DFT results

CS<sub>3</sub>Sc<sub>4</sub> (I4/mmm), (100) slab, t<sub>film</sub> = 10.1 Å / r²SCAN+D3(BJ) / work function: 2.80 eV
Bi<sub>2</sub>FeO<sub>6</sub>Sn (P2<sub>1</sub>/c), (010) slab, t<sub>film</sub> = 12.0 Å / r²SCAN / ionization potential: 4.31 eV
Pt<sub>8</sub>Ru (I4/mmm), (110) slab, t<sub>film</sub> = 17.6 Å / HISS / calculated band gap: 0.00 eV
Pt<sub>4</sub>Se<sub>10</sub>Ti (P-3m1), neutral interstitial Pt, 45-atom supercell / r²SCAN+D3(BJ) / density of states within about 0.4 eV of the Fermi level: 0.218 states/eV per atom
NbTa<sub>2</sub>Ti<sub>5</sub> (Fmm2), neutral Ta on the Nb site, 32-atom supercell, referenced to the pure elements / HSE (remark: doubtful: it includes the strain energy of another functional's geometry) / defect formation energy: -0.04 eV
Ga<sub>2</sub>Nb<sub>5</sub>Sb (I4/mcm), neutral interstitial Nb, 32-atom supercell, referenced to the pure elements / r²SCAN+SOC (remark: doubtful: it includes the strain energy of another functional's geometry) / defect formation energy: 4.96 eV
potassium hexafluorobromate (KBrF<sub>6</sub>) (R-3m), Na-for-K substitution, site fraction 1/8 / r²SCAN+D3(BJ) / substitution energy: 0.88 eV
Mo<sub>2</sub>NiRu<sub>3</sub> (P-6m2), (11-20) slab, t<sub>film</sub> = 8.2 Å / LDA (remark: doubtful: the run may have ended in a false, metastable or unconverged electronic or spin state) / spin polarisation near the Fermi level: -0.99 % / largest spin moment on one atom: 0.045 μB
Au<sub>6</sub>PdSn (P-6m2), neutral Pd on the Au site (site 2 of 2), 24-atom supercell / HSE / density of states within about 0.4 eV of the Fermi level: 0.273 states/eV per atom
Ba2Cu2Cd2S5 (C2/m), Ni substituting for Cu, 1 in 6 / optB88-vdW / net spin moment of the cell: 1 μB / largest spin moment on one atom: 0.685 μB
O<sub>4</sub>PtSn (Cmmm), (100) slab, t<sub>film</sub> = 13.1 Å / GGA-PBEsol / surface energy: 1.56 J/m²
Co<sub>2</sub>CrW (P4/mmm), Ta-for-W substitution, site fraction 1/8 / r²SCAN+SOC / substitution energy: -0.42 eV
Ag<sub>3</sub>CaGa<sub>3</sub> (P2<sub>1</sub>/m) / SevenNet-l3i5 (machine-learned potential) / lowest optical phonon at the zone centre (negative if imaginary): 35.26 cm⁻¹
IGZO (InGaZnO<sub>4</sub>) (R3m), Sr-for-In substitution, site fraction 1/4 / PET-OMat-S (machine-learned potential) / substitution energy: -0.70 eV
AlCd<sub>2</sub>In<sub>3</sub>O<sub>8</sub> (R-3m), Sn-for-In substitution, site fraction 1/6 / HSE (remark: doubtful: it includes the strain energy of another functional's geometry) / substitution energy: 0.69 eV
Hf<sub>2</sub>S<sub>6</sub>Ti, neutral S vacancy in a sheet, 36-atom supercell, referenced to the pure elements / r²SCAN / defect formation energy: 2.74 eV